Calculated properties

- β-trisilicon tetranitride: HSE06@PBE calculated widest DOS gap near the Fermi level E<sub>F</sub> 5.799 eV, calculated ε(lowest unoccupied) − ε(highest occupied) 5.799 eV; vs lab value: Si3N4 (amorphous): band gap = 5.0 eV (298 K)
- monoclinic In<sub>3</sub>GaTeSe<sub>3</sub> [Cm]: optB88-vdW (remark: doubtful: the gap is so narrow that the bands may be inverted) conduction-band effective mass 0.06 m0
- cubic BaSrNb<sub>2</sub>O<sub>6</sub> [Fm-3m], neutral native O interstitial, 30-atom cell: DFT-PBEsol density of states within about 0.4 eV of the Fermi energy 0.221 states/eV per atom
- monoclinic Ti<sub>2</sub>SiGe(010) slab [C2/m], 5.4 Å film: PW91 electron work function 4.1 eV
- trigonal GeSi<sub>2</sub>C<sub>2</sub>Sn [P3m1], Ge-site Ga, 1 in 4: PET-MAD-S 1.6 (machine-learned potential) energy of substitution 0.1 eV
- ilmenite-type lithium metaarsenate(11-20) slab, 9.6 Å film: DFT (LDA) surface formation energy 1.3 J/m²
- beta-tungsten silicide(0001) slab, 11.0 Å film: hybrid DFT (HSE06) calculated band gap 0.0 eV; vs lab value: WSi2 (hexagonal, P6222): band gap = 0.4 eV (film, thermal gap from intrinsic region above 800 K, metastable phase, sheet resistivity vs temperature)
- rhombohedral Li<sub>2</sub>AgGe(10-11) slab [R-3m], 7.7 Å film: DFT-PBE electron work function 3.5 eV
- orthorhombic HgB<sub>2</sub>CSi [Pmn2<sub>1</sub>]: DFT (LDA) atomic volume 13 Å³/atom
- InAl2AsSb2 [Cm], (010) surface, 6.6 Å film: DFT-PBE calculated band gap 0.2 eV
- orthorhombic RbAuSe [Cmcm], neutral vacancy on the Rb sublattice, under +1.6% of biaxial strain in the (100) plane, 24-atom cell: SCAN (remark: doubtful: the moment doesn't fit the electron count, so bands are partly filled on this k-mesh) total spin moment per cell 0.780 μB, maximum atom-resolved spin moment 0.070 μB
- Ag2AlGaAs2I2 [C2], (100) surface, 12.3 Å film: DFT-PBEsol calculated band gap 0.9 eV